- RbNiInCl6 [P312], (11-20) surface, 6.3 Å film: HSE06 calculated band gap 4.0 eV
- monoclinic ordered Mg0.25Hg0.25Zn0.125Cd0.375S [Pm]: HSE06 calculated band gap 1.9 eV